crystal  space group  system  functional  remark  result
Na$_5$NbO$_5$  C2/c  -  r2SCAN  -  static dielectric constant κ 8
K$_2$OsO$_2$Cl$_4$  I4/mmm  -  r2SCAN  has imaginary modes; without LO-TO splitting  highest Γ-point phonon frequency 954 cm^-1
In$_6$TeO$_{12}$  R-3  -  r2SCAN  -  lattice vibrational free energy at 50 K 64 meV atom⁻¹; lattice vibrational free energy at 100 K 62 meV atom⁻¹; lattice vibrational free energy at 200 K 53 meV atom⁻¹; lattice vibrational free energy at 298 K 35 meV atom⁻¹; lattice vibrational free energy at 600 K -54 meV atom⁻¹; lattice vibrational free energy at 1000 K -229 meV atom⁻¹
ZnCoGeO$_4$  P4$_1$22  -  r2SCAN+U  -  Zn c-axis RMS displacement at 298 K 0.074 Å; root-mean-square displacement of zinc perpendicular to the c axis at 298 K 0.070 Å; Co c-axis RMS displacement at 298 K 0.070 Å; root-mean-square displacement of cobalt perpendicular to the c axis at 298 K 0.066 Å; Ge c-axis RMS displacement at 298 K 0.058 Å; root-mean-square displacement of germanium perpendicular to the c axis at 298 K 0.057 Å
cubic Laves phase DyAl$_2$  -  -  r2SCAN  -  temperature coefficient of resistivity at 300 K 0.38 % per K; 77 K resistivity 5.2 μΩ-cm; ρ$_{wire}$ (8 nm, 300 K, best of three axes) 62 μΩ-cm; 300 K current-weighted mean free path of conduction electrons 5.8 nm; τ$_{Drude}$ (300 K) 9.5 fs; Wiedemann–Franz estimate of κ$_e$ at T = 300 K 19 W/(m K)
ilmenite-type ZnTiO$_3$  R-3  300 K  r2SCAN  -  lattice thermal conductivity κ$_L$ 6.1 W/(m K); κ$_L$ (isotopically pure) 6.2 W/(m K); lattice thermal conductivity at a crystallite size of 100 nm 4.2 W/(m K); lattice thermal diffusivity (D$_{lat}$) 2.0 mm²/s; isochoric volumetric heat capacity 3.08 MJ/(m³ K); heat-capacity-weighted mean anharmonic linewidth relative to frequency (%) 3.2
Cu$_2$HgSiSe$_4$  I-42m  -  r2SCAN  may be too low, without LO-TO splitting  max. phonon frequency 419 cm^-1
Ba$_6$P$_3$O  Cmc2$_1$  300 K  r2SCAN+rVV10  metallic, and in good metals electrons carry most of the heat; the lattice part leaves out scattering by electrons, so may be too high  phonon thermal conductivity in the a direction inside one 100 nm grain 0.77 W/(m K); κ$_L$ along b in a single 100 nm grain 0.70 W/(m K); c-axis lattice thermal conductivity of a single 100 nm grain 1.1 W/(m K)
AgMoF$_6$  P-1  -  r2SCAN+U  without LO-TO splitting  highest Γ-point phonon frequency 653 cm^-1
Ba$_2$P$_2$TeO$_9$  P-1  300 K  r2SCAN  -  phonon frequency below which 50% of the heat is carried 37 cm^-1; phonon frequency below which 90% of the heat is carried 118 cm^-1
NbO$_2$I  Pnma  valence-band holes  r2SCAN+SOC  The undoped crystal's own electrons and holes change the coefficient by 10 μV/K or more up to 10¹⁸ per cm³ at 900 K, and the second set's often at heavier doping and lower temperature too. Those values hang on the gap, and on giving electrons and holes the same relaxation time. r2SCAN usually makes a gap too narrow. HSE06 gives these bands a gap of 1.67 eV  thermoelectric power at 300 K and a carrier density of 1e+18 cm⁻³ 586 μV K⁻¹; thermoelectric power at 300 K and a carrier density of 1e+19 cm⁻³ 389 μV K⁻¹; thermoelectric power at 300 K and a carrier density of 1e+20 cm⁻³ 203 μV K⁻¹; thermoelectric power at 300 K and a carrier density of 1e+21 cm⁻³ 64 μV K⁻¹
Si2Se3S  Cm  electrons  r2SCAN+SOC  -  maximum power factor divided by relaxation time at 300 K 4.8 ×10¹⁰ W/(m K² s); maximum power factor divided by relaxation time at 600 K 13 ×10¹⁰ W/(m K² s); maximum power factor divided by relaxation time at 900 K 25 ×10¹⁰ W/(m K² s)